Computed values

Ba3SrTa2S9 in P-3m1 by r²SCAN+D3(BJ)-ATM => hole mass (harmonic mean over directions) 0.767 m_e